First-principles data

With PET-OMAD-S (machine-learned potential), we obtain for As1 Au2 Na4 Sb1 (Amm2, #38) (+1.5% biaxial strain in the (100) plane, other dimensions held) a strain energy per atom of 2.043 meV per atom and a ⟨σ∥⟩ (tension positive) of 0.908 GPa.
With GFN1-xTB (tight binding), we obtain for Al1 As5 Ga4 (Imm2, #44) (+2.25% uniaxial strain along [010]) a strain energy per atom of 2.680 meV per atom and a uniaxial stress (tension positive) of 1.610 GPa.